First-principles data

We ran LAK on r²SCAN geometries on an O atom (bonded to 3 In; 1.56 Å from the defect) at an O vacancy holding two H (charge +2; as one H on metal and a hydroxyl; the missing O was bonded to 1 In, 1 Ga and 1 Zn; nearest metals Zn at 1.9 Å, Ga at 2.0 Å, In at 2.5 Å, Ga at 2.7 Å and Ga at 3.1 Å) in a-InGaZnO₄ (remark: such values missed their lab check; a learned potential made the glass; the sign means little, as η is near 1) and found that its ¹⁷O quadrupole coupling C_Q (eQV_zz/h) is -1.37 MHz.